Computed values

Within DFT (LDA), perovskite PbSnO3 (stress-free, space group R3c, pseudocubic axes a ≤ b ≤ c, single domain at 0 K and fixed strain) (remark: not checked against measurements; the cell is polar, so this may be a frozen ferroelectric's response) is found to have a dielectric constant along b between fields of ±1 MV/cm of 51.5, a change in b-axis polarization from 0 to 1 MV/cm, for the stiffer sign of the field of 4.05 μC/cm2, a stored energy density at 1 MV/cm along the b axis for the stiffer field polarity of 1.93 J/cm³, a ΔPb from 0 to 1 MV/cm (E ∥ b, softer sense) of 4.89 μC/cm2 and a stored energy density at 1 MV/cm along the b axis for the softer field polarity of 2.52 J/cm³.
perovskite BaTiO3 with 1 Sc for Ti and 1 interstitial H in 8 formula units (lowest arrangement found, stress-free, space group P1, pseudocubic axes a ≤ b ≤ c, single domain at 0 K and fixed strain) was studied in DFT (LDA) (remark: the same calculation in r2SCAN+rVV10 missed its lab check; seems to include a switch that may be irreversible; the cell is polar, so this may be a frozen ferroelectric's response), where its dielectric constant along a between fields of ±1 MV/cm equals 180, its electric-field-induced polarisation at 1 MV/cm along the stiffer of the ±a directions equals 15.68 μC/cm2, its stored energy density at 1 MV/cm along a (stiffer field polarity) equals 7.00 J/cm³, its electric-field-induced polarisation at 1 MV/cm along the softer of the ±a directions equals 15.93 μC/cm2 and its energy storage density at 1 MV/cm along the a axis, in the softer sense equals 5.38 J/cm³.
Within r²SCAN+rVV10 with PBEsol's Born charges and ε∞, perovskite SrZrO3 with 1 La for Sr and 1 Na for Sr in 8 formula units (lowest arrangement found, stress-free, space group Pm, pseudocubic axes a ≤ b ≤ c, single domain at 0 K and fixed strain) (remark: not checked against measurements; the cell is polar, so this may be a frozen ferroelectric's response) is found to have a dielectric constant along a between fields of ±1 MV/cm of 33.8, an electric-field-induced polarisation at 1 MV/cm along the stiffer of the ±a directions of 2.86 μC/cm2 and a stored energy density at 1 MV/cm along a (stiffer field polarity) of 1.42 J/cm³.
(Er, H) co-doped rutile TiO2 (1 Ti-site Er and 1 interstitial H in 16 f.u.) (lowest in energy of the configurations sampled, zero-stress P1 structure, undistorted rutile axes a ≤ b, monodomain at 0 K with strain held fixed) was studied in r²SCAN+rVV10 with PBEsol's Born charges and ε∞ (remark: this method missed its lab check; the rutile cell can't hold a distortion that may lower it; the cell is polar, so this may be a frozen ferroelectric's response; undoped rutile TiO2 comes out much too soft), where its c-axis relative permittivity between −1 and +1 MV/cm equals 264, its change in c-axis polarization on applying 1 MV/cm along c with the stiffer polarity equals 17.40 μC/cm2, its energy storage density at 1 MV/cm in the stiffer direction along the c axis equals 7.69 J/cm³, its induced dipole moment per unit volume at 1 MV/cm along +c or −c, whichever is dielectrically softer equals 29.21 μC/cm2 and its U_stored (E = 1 MV/cm, E ∥ c, softer polarity) equals 11.38 J/cm³.